Q: What does DFT (PBEsol) give for the band of the Mo-P stretch of P bonded to three In and Mo (mixed with the motion of the slab's own bonds; one mode per cell) at the reacting site after the step MoO2Cl2 → MoO2Cl* + Cl* on bare InP(110) surface (simulation cell of 1.5 nm²) (remark: the product may have lower forms)?
A: The ω_harm is 395 cm^-1.